Computed values

Within rev-vdW-DF2, Si2Cl6(ads) on Si-terminated TiSi2(111), C54 phase (remark: this method missed its lab check on binding energies) is found to have a harmonic free energy of adsorption at 10 Pa (200 °C) of 0.82 eV, a harmonic free energy of adsorption at 10 Pa (300 °C) of 1.08 eV and a harmonic free energy of adsorption at 10 Pa (400 °C) of 1.34 eV.
Within r2SCAN ΔSCF on r2SCAN+rVV10 geometries, a surface O atom (bonded to H and Si, and to Al of the adsorbate; donating an H bond to O; 0.2 Å below the adsorbate-free surface's top heavy atom) beside intact adsorbed Al2Me6 on α-cristobalite SiO2(101) surface with 4.9 single silanol groups per nm² (coverage 0.61 per nm²) (remark: its lab check passed, but had no case like this; partly dissociated, with a bond stretched by over 18%) is found to have a core-level O 1s binding energy (from the vacuum level of the adsorbate-free surface, calibrated to one measured line) of 539.47 eV, a core-level O 1s binding-energy shift (relative to the substrate's own line) of 1.50 eV, an initial-state part of the O 1s shift (relative to the substrate's own line) of 1.39 eV and a final-state (screening) part of the O 1s shift (relative to the substrate's own line) of 0.11 eV.
an extra Ge atom in hydrogenated amorphous silicon carbonitride (SiCN:H) with 39% H (charge 0, mean over cells' lowest sites) was studied in r²SCAN (remark: the glass is a bond-switching model), where its Bader charge of Ge equals 0.67 e and its net spin moment equals 0 μB.
The reaction Si-H + CH3OH → Si-OCH3 + H2 of one molecule with one Si-H bond in a-SiCN:H with 39 at.% H (modeled as Si36N22C28H54) (at one 1.5 Å bond picked as typical, with the attacked Si bonded to 1 H, 1 N and 2 C, and the leaving H to 1 Si) was studied in PBE0-D3(BJ) on r2SCAN+rVV10 geometries (remark: the same calculation in r2SCAN+rVV10 missed its lab check on reaction energies; the glass is a bond-switching model), where its reaction energy (from the free gas and the empty glass, with the by-product removed to the gas, negative if favourable) equals -0.97 eV.
the reaction of adsorbed Co(CH2CHCH2) with adsorbed H to give adsorbed Co and adsorbed CH3CHCH2 on the Si-terminated (111) surface of CoSi2 was studied in rev-vdW-DF2 (remark: the saddle is only one stage's, and another may be higher; DFT didn't follow the whole path), where its Co-C distance in the transition state (breaking bond) equals 2.90 Å, its C-H distance in the transition state (forming bond) equals 1.10 Å, its magnitude of the transition state's imaginary frequency (rigid slab) equals 76 cm-1, its net Bader charge on the adsorbate in the transition state equals -0.95 e and its zero-point correction to the forward barrier equals 0.08 eV.
Within DD-PBE0 on HSE06 geometries, a complex of C incorporated on the Si sublattice and C incorporated on the N sublattice (C_{Si}–C_{N}) in β-silicon nitride (charge 0, spin 1/2, on the N site with 3 Si at a mean 1.73 Å, about Cs symmetry, nucleus: N with 3 Si at 1.73 to 1.74 Å, 2.93 Å from the atom with the most spin, mean of 2 alike) is found to have an isotropic ¹⁴N hyperfine coupling a of 1.78 MHz, an axial ¹⁴N hyperfine coupling b (A∥ = a + 2b) of 0.73 MHz, a quadrupole coupling eQVzz/h of ¹⁴N of -2.32 MHz and a net spin on the atom (in its Voronoi cell) of 0.011 electrons.
Within transition-state theory on optB88-vdW//r2SCAN+rVV10, isopropoxodimethylaluminium adsorbed on a full inhibitor layer of aniline (bound by aniline → C6H6N* + ½ H2; 1.9 per nm²), less one molecule per cell, on bare Ru(0001) surface (1.57 nm² cell, gas at 10 Pa) (remark: not checked against measurements; with estimated vibrations) is found to have a log10 of the equilibrium fractional coverage by the intact molecule, ignoring reactions (250 °C) of 0.0.
oxygen vacancy in low-density amorphous InGaZnO4 (4.75 g/cm³) (168-atom sample no. 3) was studied in r²SCAN (remark: a learned potential made the glass; not checked against measurements), where its mean energy over all O sites, relative to the most stable form found (charge +2, each only locally relaxed) equals 1.97 eV and its standard deviation of the energy over all O sites (charge +2, each only locally relaxed) equals 0.80 eV.
Within optB88-vdW//r2SCAN+rVV10, Mo(CO)6 adsorbed on a full inhibitor layer of 1,3-dimethylimidazol-2-ylidene (bound by IMe → C5H7N2* + ½ H2; 3.4 per nm²), less one molecule per cell, on bare W(110) (1.48 nm² cell) (remark: not checked against measurements; the adsorbed molecule has taken so much charge that it has all but reacted) is found to have a molecular adsorption energy (negative if bound) of -3.54 eV.
Within optB88-vdW//rev-vdW-DF2, C2H5(a) → CH3(a) + CH2(a), NiSi(111), Ni/Si termination (remark: the same calculation in rev-vdW-DF2 missed its lab check) is found to have an activation barrier from the adsorbed reactant of 2.28 eV.
SiF/t-WSi2(112), Si-terminated surface (1.24 nm² cell) was studied in rev-vdW-DF2 (remark: not checked against measurements; the surface itself rearranges), where its mean formation energy per adsorbate (4.8 per nm², against HF(g), SiH4(g) and H2(g)) equals -1.42 eV, its mean formation energy per adsorbate (8.0 per nm², against HF(g), SiH4(g) and H2(g)) equals -1.38 eV and its mean formation energy per adsorbate (11.3 per nm², against HF(g), SiH4(g) and H2(g)) equals -1.23 eV.
The reaction RuO4 → RuO3* + O* on Cu2O(100) surface bearing 5.6 bridging OH groups per nm², representing the native oxide of copper (1.43 nm² cell) was studied in rev-vdW-DF2//r2SCAN+rVV10 (remark: not checked against measurements; its electronic state is in doubt), where its reaction energy (from the separated reactants to the adsorbed products) equals -0.47 eV.
Within PBEsol on HSE06 geometries, the Al vacancy (V_{Al}) in corundum (alumina) (charge +2, spin 3/2, about C1 symmetry, nucleus: Al with 6 O at 1.82 to 1.99 Å, 1.94 Å from the atom with the most spin) (remark: a lower, rearranged state exists; the state is in doubt; the isotropic part lacks core polarization) is found to have an isotropic ²⁷Al hyperfine coupling a of -6.37 MHz and an axial ²⁷Al hyperfine coupling b (A∥ = a + 2b) of 0.29 MHz.
Zirconium antisite on the aluminum site paired with aluminum interstitial in orthorhombic ZrAl [Cmcm, #63] (lowest such form found) was studied in RPBE + dilute-defect thermodynamics with r2SCAN vibrations (remark: not checked against measurements), where its log10 of the equilibrium concentration per lattice site at 400 °C (stoichiometric crystal) equals -23.4, its log10 of the equilibrium concentration per lattice site at 400 °C (0.2 at.% excess Al) equals -26.4 and its log10 of the equilibrium concentration per lattice site at 400 °C (0.2 at.% excess Zr) equals -20.3.
Within r2SCAN+rVV10, HfCl4 adsorbed on hydroxylated monoclinic HfO2(-111), with 2.3 terminal OH, 2.3 bridging OH and 2.3 H2O per nm² (coverage 0.76 per nm², intact) (remark: a bond of the surface opens) is found to have a shortest bond from adsorbate Cl to surface Hf of 2.69 Å, a shortest bond from adsorbate Hf to surface O of 2.11 Å, a shortest hydrogen bond (O-H···Cl, from the surface's H to the acceptor) of 2.12 Å and a largest change in Hf-Cl bond length on adsorption of 0.217 Å.
Within r2SCAN+rVV10//rev-vdW-DF2, bond scission in adsorbed NCCN to give 2 CN* on Ir(211) (remark: not checked against measurements) is found to have a reaction energy (each species adsorbed separately) of -1.68 eV.